Simulation summary

According to r2SCAN+rVV10, the reaction O-[C3H9Si]* + MoO2Cl2 → O-MoOCl2(O[C3H9Si])* at a full inhibitor layer of (dimethylamino)trimethylsilane (bound by SiMe3(NMe2) + H* → SiC3H9* + C2H7N; 2.5 per nm²) on α-cristobalite SiO2(101) surface with a single-silanol density of 4.9 nm⁻² (1.63 nm² supercell) has a shorter of the two reacting Si-O distances at the TS of 2.04 Å, a reacting Si-O distance at the transition state (longer of two) of 2.15 Å and a reacting Mo–O bond distance at the saddle point of 2.11 Å.